DFT results

According to r2SCAN molecular dynamics, the recoil ejection of Si from the surface of F-Si(100)(2×1) with one Si-F bond on each dimer atom (Si launched straight out along the surface normal, E_recoil = 13.61 eV, 4×Si-Si bonds, 2.71 Å under the highest atom, A = 1.18 nm², T = 0 K, one run) has a force pulling the Si back (at 5.68 fs) of 5.21 eV/Å, a force pulling the Si back (at 11.96 fs) of 5.00 eV/Å, a force pulling the Si back (at 17.87 fs) of 3.66 eV/Å, a force pulling the Si back (at 25.79 fs) of 3.25 eV/Å, a force pulling the Si back (at 34.72 fs) of 1.53 eV/Å and a force pulling the Si back (at 44.52 fs) of 1.40 eV/Å.